Calculated properties

Q: What does HSE06 on r2SCAN geometries give for the 90 O atoms in amorphous phase of In-Ga-Zn-O with 1:1:2 cation stoichiometry (quenched structure 7, no defects) (remark: such values missed their lab check; a learned potential made the glass)?
A: The average absolute nuclear quadrupole coupling constant C_Q of ¹⁷O across all sites is 3.69 MHz, the average absolute nuclear quadrupole coupling constant (C_Q) of ¹⁷O for the 40 sites with 3-fold metal coordination is 5.03 MHz and the average absolute nuclear quadrupole coupling constant (C_Q) of ¹⁷O for the 49 sites with 4-fold metal coordination is 2.58 MHz.

Task: estimate the r²SCAN result for amorphous In-Ga oxide (In:Ga = 1:2) (defect-free) (remark: such values missed their lab check; a learned potential made the glass).
Answer: ensemble average of the mean ¹⁷O C_Q magnitude over 8 quenched structures 4.50 MHz, mean absolute ¹⁷O quadrupolar coupling constant C_Q (minimum of 8 quenched samples) 4.30 MHz, site-averaged absolute NQCC (C_Q) of O-17, maximum among 8 quenched structures 4.81 MHz, 1σ variation of the mean ¹⁷O C_Q magnitude across 8 quenched samples 0.17 MHz, mean size of the quadrupole coupling C_Q of ⁷¹Ga, mean over 8 quenched samples 17.0 MHz and mean size of the quadrupole coupling C_Q of ⁷¹Ga, lowest of 8 quenched samples 15.9 MHz

Task: estimate the r²SCAN result for the 84 O atoms in amorphous phase of In-Ga-Zn-O with 1:3:6 cation stoichiometry (quenched structure 5, no defects) (remark: such values missed their lab check; a learned potential made the glass).
Answer: average absolute nuclear quadrupole coupling constant C_Q of ¹⁷O across all sites 3.36 MHz, average absolute nuclear quadrupole coupling constant (C_Q) of ¹⁷O for the 32 sites with 3-fold metal coordination 4.60 MHz and average absolute nuclear quadrupole coupling constant (C_Q) of ¹⁷O for the 51 sites with 4-fold metal coordination 2.63 MHz

Q: What does LAK on r2SCAN geometries give for the amorphous phase of In-Ga-Zn-O with 2:1:3 cation stoichiometry (undefected) (remark: such values missed their lab check; a learned potential made the glass)?
A: The ensemble average of the mean ¹⁷O C_Q magnitude over 7 quenched structures is 2.93 MHz, the mean absolute ¹⁷O quadrupolar coupling constant C_Q (minimum of 7 quenched samples) is 2.76 MHz, the site-averaged absolute NQCC (C_Q) of O-17, maximum among 7 quenched structures is 3.01 MHz, the 1σ variation of the mean ¹⁷O C_Q magnitude across 7 quenched samples is 0.09 MHz, the mean size of the quadrupole coupling C_Q of ⁶⁷Zn, mean over 7 quenched samples is 21.6 MHz and the lowest average absolute ⁶⁷Zn quadrupole coupling constant C_Q of 7 quenched models is 19.2 MHz.